When the inclusion of four cubically stacked layers on (0001) in ZnS (P63mc) (both faces together) is calculated with PBEsol on r²SCAN geometries (remark: not checked against measurements), the planar fault energy is -27.2 mJ/m².

We ran RPBE on r²SCAN geometries on the intrinsic superlattice stacking fault (S-ISF) on (111) in Al$_3$Sc (Pm-3m) (1/3[-1-12] shift, compressed by 3% perpendicular to the fault, work against the constant load included) (remark: the same calculation in r2SCAN missed its lab check) and found that its planar fault energy is 142 mJ/m².

When the coherent twin boundary with (111) as the twin plane in CSi (F-43m) (rotational twin, 3% out-of-plane tensile strain, constant-stress energetics (work against the stress included)) is calculated with PBEsol on r²SCAN geometries (remark: not checked against measurements), the planar fault energy is -24.6 mJ/m².

When the ISF lying in the (111) plane of AlSb (F-43m) (in-plane biaxial strain of −2% (negative = compressive)) is calculated with r2SCAN meta-GGA (remark: not checked against measurements), the planar fault energy is 18.9 mJ/m².

When the antiphase boundary on (110) in InAs (F-43m) (after sliding sideways from the ideal structure) is calculated with LDA on r²SCAN geometries (remark: not checked against measurements), the planar fault energy is 370 mJ/m².

When the ISF lying in the (111) plane of Ge (Fd-3m) (p-type, carrier concentration 2×10²⁰ cm⁻³) is calculated with HSE06 on r²SCAN geometries (remark: not checked against measurements), the planar fault energy is 66.1 mJ/m².

When the (110) APB in GaP (F-43m) (slid off the ideal structure parallel to the fault plane, biaxially compressed by 2% in that plane) is calculated with HSE06 on r²SCAN geometries (remark: not checked against measurements), the planar fault energy is 619 mJ/m².

When the I$_1$ stacking fault on (0001) in Ti (P6$_3$/mmc) (normal strain of −3% across the plane (negative = compressive), σ$_⊥$ held at the resulting value and its work included) is calculated with r2SCAN meta-GGA (remark: not checked against measurements), the planar fault energy is 217 mJ/m².

When the coherent twin boundary with (111) as the twin plane in AsGa (F-43m) (rotational twin, in-plane biaxial tension, ε = +2%) is calculated with HSE06 on r²SCAN geometries (remark: not checked against measurements), the planar fault energy is 27.8 mJ/m².

When the coherent twin boundary with (111) as the twin plane in AsB (F-43m) (rotation-type twin, compressed by 3% perpendicular to the fault plane, constant-stress enthalpy including the work term) is calculated with HSE06 on r²SCAN geometries (remark: not checked against measurements), the planar fault energy is 40.8 mJ/m².